With r²SCAN ΔSCF on r²SCAN+rVV10 geometries, we obtain for a surface Ti atom (bonded to 8 Si, and to N of the adsorbate; 0.2 Å above the adsorbate-free surface's top heavy atom; one of 2 alike) beside intact adsorbed SiH2(NEt2)2 on bare C54-TiSi2(001) (coverage 0.64 per nm²) (remark: its lab check passed, but had no case like this; the thin slab distorts; the surface is metastable, as it has a lower form; partly dissociated, with a bond stretched by over 18%) a Ti 2p3/2 BE shift from the substrate signal of 0.79 eV, a Ti 2p3/2 CLS in the initial-state approximation, relative to the substrate peak of 1.10 eV and a final-state (screening) contribution to the Ti 2p3/2 binding energy shift from the substrate line of -0.31 eV.
With r²SCAN ΔSCF on r²SCAN+rVV10 geometries, we obtain for a surface Ti atom (bonded to 3 O, and to 2 O of the adsorbate; 0.6 Å above the adsorbate-free surface's top heavy atom) beside reacted O2 (turned into HO2 (with H from the slab, on Ti)) on TiN(111) with a mixed O/OH termination (O:OH = 2:1) filling all sites of the next N layer (at a coverage of 1.08/nm²) (remark: its lab check passed, but had no case like this; an idealized termination; other products may be lower) a Ti 2p3/2 BE shift from the substrate signal of 1.24 eV, a Ti 2p3/2 CLS in the initial-state approximation, relative to the substrate peak of 1.05 eV and a final-state (screening) contribution to the Ti 2p3/2 binding energy shift from the substrate line of 0.19 eV.
With PBEsol ΔSCF on r²SCAN+rVV10 geometries, we obtain for a Ti atom (in Cl2HOTi; bonded to O and 2 Cl, and to 2 O of the surface) of the adsorbed product of the step O-TiCl3* + H2O → O-TiCl2(OH)* + HCl (earlier: TiCl4 binds at O-H and loses Cl as HCl) on (001)-oriented anatase TiO2 after surface hydroxylation (4.7 × 10¹⁴ terminal OH groups/cm²) (at a coverage of 0.78/nm²) (remark: not checked against measurements; the real surface's full reconstruction is left out; the product may have lower forms; less sure, as electrons probably drifted into a level that the hole pulls down; less sure for a transition metal in a compound) a Ti 2p3/2 chemical shift referenced to the titanium atom bonded to 4 Cl in the free TiCl4 molecule of -1.51 eV.